First-principles data

Formula; Space group; Case; Theory; Remark; Result
collapsed tetragonal CaFe2As2; I4/mmm; -; PET-OMat-S (machine-learned potential); -; formation energy -0.52 eV per atom
AlBNAs; R3m; (11-20) face, 4.9 Å thick film; DFT (PBEsol); -; valence band maximum below the vacuum level 4.88 eV
Ge3SiO8; P2/m; Cl substituting for O (site 4 of 4), 6.25% Cl; AM05; -; "computed width of the largest electronic gap close to E_F 1.436 eV; computed electronic gap between occupied and empty levels 0.000 eV"
Ag2CuSn; P21/m; (010) surface, 9.1 Å film; DFT (PBE); doubtful: it includes the strain energy of another functional's geometry; surface formation energy 0.50 J/m^2